When In3AgCa4 (P4/mmm) is calculated with r²SCAN, the L* is 80, the CIELAB a* is 8, the b* is 6 and the C* (CIELAB color) is 10. When RhPtS4 (C2/m) is calculated with r2SCAN+rVV10, the L* is 71, the CIELAB a* is -1, the b* is -5 and the C* (CIELAB color) is 5. We ran r²SCAN on CoSnSb (F-43m) and found that its L* is 73, its CIELAB a* is 1, its b* is 0.00 and its C* (CIELAB color) is 1. When Zn5CuSr2 (Cmcm) is calculated with r²SCAN, the L* is 86, the CIELAB a* is 1, the b* is 2 and the C* (CIELAB color) is 2. When InPd2Ca (P63/mmc) is calculated with r²SCAN, the L* is 77, the CIELAB a* is 3, the b* is 4 and the C* (CIELAB color) is 5. When Pd2La2AsP (P-6m2) is calculated with r²SCAN, the L* is 74, the CIELAB a* is 1, the b* is 9 and the C* (CIELAB color) is 9. We ran r²SCAN on NbRuSr2O6 (I4/m) and found that its L* is 60, its CIELAB a* is 5, its b* is 5 and its C* (CIELAB color) is 7. When Sr2Pt3CuSb4 (P-4m2) is calculated with r²SCAN, the L* is 69, the CIELAB a* is 8, the b* is 1 and the C* (CIELAB color) is 8. When Cu2Mg3Sr (P6/mmm) is calculated with r²SCAN, the L* is 91, the CIELAB a* is -3, the b* is 6 and the C* (CIELAB color) is 6. We ran r²SCAN on Ag4Ni2La3 (C2/m) and found that its L* is 79, its CIELAB a* is 2, its b* is 0.00 and its C* (CIELAB color) is 2. We ran r²SCAN on Ag4Pt (R-3m) and found that its L* is 87, its CIELAB a* is 3, its b* is 9 and its C* (CIELAB color) is 10. When Ba3P3I2 (Pnma) is calculated with r2SCAN+rVV10, the L* is 51, the CIELAB a* is -3, the b* is -6 and the C* (CIELAB color) is 6. We ran r²SCAN on CuNi3 (Pmm2) and found that its L* is 86, its CIELAB a* is 0.00, its b* is 5 and its C* (CIELAB color) is 5. We ran r²SCAN on TaRhCu (Imm2) and found that its L* is 76, its CIELAB a* is 2, its b* is -2 and its C* (CIELAB color) is 2. We ran r²SCAN on PtCaSi (P21/c) and found that its L* is 76, its CIELAB a* is 3, its b* is 2 and its C* (CIELAB color) is 3. We ran r²SCAN on perovskite-type Rh3LuB and found that its L* is 79, its CIELAB a* is 2, its b* is -7 and its C* (CIELAB color) is 7. We ran r²SCAN on AuCo4Nb (F-43m) and found that its L* is 80, its CIELAB a* is 3, its b* is -2 and its C* (CIELAB color) is 3. We ran r²SCAN on ZrHfCO (R3m) and found that its L* is 84, its CIELAB a* is 0.00, its b* is 15 and its C* (CIELAB color) is 15. We ran r²SCAN on Ti4C2BiAs (P-6m2) and found that its L* is 74, its CIELAB a* is 4, its b* is 4 and its C* (CIELAB color) is 6. When AuAgPd (C2) is calculated with r²SCAN, the L* is 81, the CIELAB a* is 0.00, the b* is 5 and the C* (CIELAB color) is 5. When Cu2HfScGe2 (P3m1) is calculated with r²SCAN, the L* is 78, the CIELAB a* is 0.00, the b* is 6 and the C* (CIELAB color) is 6. When Nb2B (I4/mcm) is calculated with r²SCAN, the L* is 80, the CIELAB a* is -1, the b* is 3 and the C* (CIELAB color) is 3. When Ti2NbAuN (P4/mmm) is calculated with r²SCAN, the L* is 80, the CIELAB a* is 0.00, the b* is 3 and the C* (CIELAB color) is 3. We ran r²SCAN on Ba2Pd (Pnnm) and found that its L* is 74, its CIELAB a* is 8, its b* is 23 and its C* (CIELAB color) is 24.